Simulation summary

Zn2Be2Se3S [Pmn21] by HSE06 with spin-orbit coupling where it matters, averaged at 300 K, over all directions -> mean hole mass in HSE06 0.66 mₑ
triclinic Ca₂Ag₄Sn₃GeCl₁₆ [No. 1], carriers: holes by HSE06 with spin-orbit coupling where it matters, averaged at 300 K, over all directions -> mean hole mass in HSE06 0.66 mₑ
triclinic Ag₂Cu₂MgCdSi₂Te₈ [No. 1], carriers: holes by HSE06 with spin-orbit coupling where it matters, averaged at 300 K, over all directions -> mean hole mass in HSE06 0.48 mₑ
tetragonal Cu₂MgSiTe₄ [No. 121] by HSE06 with spin-orbit coupling where it matters, averaged at 300 K, over all directions -> mean hole mass in HSE06 0.45 mₑ
orthorhombic Hf₂N₂Te [No. 71], carriers: holes by HSE06 with spin-orbit coupling where it matters, averaged at 300 K, over all directions -> mean hole mass in HSE06 0.66 mₑ
tetragonal Mg₂ZnBeTe₄ [No. 121] by HSE06 with spin-orbit coupling where it matters, averaged at 300 K, over all directions -> mean hole mass in HSE06 0.66 mₑ
CdSiAs2 [Pna21], carriers: holes by HSE06 with spin-orbit coupling where it matters, averaged at 300 K, over all directions -> mean hole mass in HSE06 0.36 mₑ
AgGaSi3H2Br3 [P-1], carriers: holes by HSE06 with spin-orbit coupling where it matters, averaged at 300 K, over all directions -> mean hole mass in HSE06 0.56 mₑ
Ag2Ga2Te3Se [C2] by HSE06 with spin-orbit coupling where it matters, averaged at 300 K, over all directions -> mean hole mass in HSE06 0.39 mₑ
Al3AsS3 [P3m1] by HSE06 with spin-orbit coupling where it matters, averaged at 300 K, over all directions -> mean hole mass in HSE06 0.48 mₑ
tetragonal AgMg₂AlTe₄ [No. 121] by HSE06 with spin-orbit coupling where it matters, averaged at 300 K, over all directions -> mean hole mass in HSE06 0.83 mₑ
monoclinic AgZnInTe₃ [No. 8] by HSE06 with spin-orbit coupling where it matters, averaged at 300 K, over all directions -> mean hole mass in HSE06 0.32 mₑ
cubic ordered GaSb₀.₁₂₅As₀.₈₇₅ [No. 216] by HSE06 with spin-orbit coupling where it matters, averaged at 300 K, over all directions -> mean hole mass in HSE06 0.36 mₑ
orthorhombic MgCd₂Te₃ [No. 36], carriers: holes by HSE06 with spin-orbit coupling where it matters, averaged at 300 K, over all directions -> mean hole mass in HSE06 0.73 mₑ
Ga3PSe3 [C2221], carriers: holes by HSE06 with spin-orbit coupling where it matters, averaged at 300 K, over all directions -> mean hole mass in HSE06 0.65 mₑ
MgIn2Te4 [I-4] by HSE06 with spin-orbit coupling where it matters, averaged at 300 K, over all directions -> mean hole mass in HSE06 0.64 mₑ
monoclinic Ag₂Al₆AsP₃S₄ [No. 10] by HSE06 with spin-orbit coupling where it matters, averaged at 300 K, over all directions -> mean hole mass in HSE06 0.57 mₑ
orthorhombic ordered BeSe₀.₅S₀.₅ [No. 26] by HSE06 with spin-orbit coupling where it matters, averaged at 300 K, over all directions -> mean hole mass in HSE06 0.51 mₑ
orthorhombic ordered Ga₀.₅Al₀.₅P [No. 33], carriers: holes by HSE06 with spin-orbit coupling where it matters, averaged at 300 K, over all directions -> mean hole mass in HSE06 0.79 mₑ
monoclinic Ag₂BeSiS₄ [No. 7], carriers: holes by HSE06 with spin-orbit coupling where it matters, averaged at 300 K, over all directions -> mean hole mass in HSE06 1.53 mₑ
monoclinic Cu₂GeS₃, carriers: holes by HSE06 with spin-orbit coupling where it matters, averaged at 300 K, over all directions -> mean hole mass in HSE06 0.61 mₑ
orthorhombic Mg₃In₂AlP₃Se₂S [No. 31] by HSE06 with spin-orbit coupling where it matters, averaged at 300 K, over all directions -> mean hole mass in HSE06 0.40 mₑ